DFT results

Mn2Co4AlSn in R-3m, on the lattice of Mn2Co4AlGe
functional: DFT-HSE06
total magnetic moment per atom: 1.70 μB/atom

intermetallic Ag₆HgGa in P4/mmm
functional: DFT-r2SCAN
mass per unit volume: 10.80 g/cm^3
mean nearest-neighbour distance: 2.881 Å
mean distance between the mercury site and the 12 closest atoms: 2.959 Å